The (010) face of Ge2N2O (No. 9) (d_slab = 8.1 Å) was studied in HSE06@PBE, where its theoretical E_g equals 3.13 eV.

Within PET-OMAD-S (machine-learned potential), the (110) surface of zinc-blende GaP (F-43m) (5.8 Å film) is found to have a specific surface energy of 0.92 J/m^2. When it is measured, the surface energy is 1.9 J/m² (zinc-blende, (110) face).

Within MS2, ordered Cd0.8Zn0.2S (No. 8) (remark: doubtful: it includes the strain energy of another functional's geometry) is found to have an enthalpy of formation of -0.64 eV atom⁻¹.

A neutral missing Ga atom (V_Ga) (site 3 of 3) in ScGa3Al2N6 (No. 8) (vs. pure elements, 36 atoms/cell) was studied in r2SCAN+rVV10 (remark: doubtful: it includes the strain energy of another functional's geometry), where its energy of formation equals 7.43 eV.

The (010) face of monoclinic HfO2 (No. 14) (d_slab = 5.2 Å) was studied in DFT-LDA, where its ionization energy equals 4.01 eV.

Within DFT-LDA, CaMgSi (No. 216) is found to have a G_H of 32.94 GPa, a Hill-averaged Young's modulus of 80.33 GPa, a mixing energy relative to Mg2Si and Ca2Si in the Fm-3m structure of -92.03 meV/atom, a Voigt-Reuss-Hill Poisson ratio ν_VRH of 0.220, a longitudinal wave velocity of the polycrystalline aggregate of 6.619 km/s and a polycrystalline transverse sound velocity of 3.967 km/s.

The (11-20) face of NaYS2 (No. 166) (d_slab = 8.0 Å) was studied in PET-OMAD-S (machine-learned potential), where its specific surface energy equals 0.86 J/m^2.

Within MS2, the (11-20) face of ZrTaCN (No. 160) (d_slab = 9.6 Å) is found to have a WF of 3.29 eV.

ordered Ge0.75Si0.25O2 (No. 5) was studied in HSE06@PBE, where its theoretical largest energy gap near the Fermi level equals 5.763 eV and its theoretical E_LUMO − E_HOMO equals 5.763 eV.

Within r2SCAN meta-GGA, F substituting for O (next to 2 Ge and 1 Si) in GeSiO4 (Cmmm) (1 in 16) is found to have a substitutional energy of 2.76 eV.

Within LAK, ordered Mg0.25Zn0.75O (No. 8) (remark: doubtful: it includes the strain energy of another functional's geometry) is found to have an enthalpy of formation of -2.09 eV atom⁻¹.

Within GGA-PBEsol, the (110) face of rocksalt ZrN (d_slab = 6.5 Å) is found to have a WF of 3.02 eV. Measurements on ZrN (Fm-3m) find a work function of 3.9 eV.

Within GGA-PBEsol, the (100) face of Co2Sb (No. 129) (d_slab = 3.7 Å) is found to have a specific surface energy of 1.38 J/m^2.

Within GGA-PBE, a two-dimensional structure of ordered Hf0.5Ti0.5S2 (No. 10) (1L) is found to have a theoretical direct gap E_g,dir of 0.391 eV.

Within GGA-PBEsol, V substituting for Hf (next to 5 S and 1 Se) in a sheet of Hf3S4Se2 (1 in 9) is found to have a length of lattice vector a of 3.575 Å, a lattice constant b of 18.72 Å, a thickness between the outermost atoms of 3.274 Å, an average nearest-neighbor distance at the 6-coordinate dopant site of 2.438 Å and a relative change in area per atom of -2.724 %.

Cl substituting for S (4-fold site) in LaMo6S8 (R-3) (1 in 16) was studied in r2SCAN meta-GGA (remark: doubtful), where its N(E) within ~0.4 eV of E_F equals 0.180 states/eV per atom.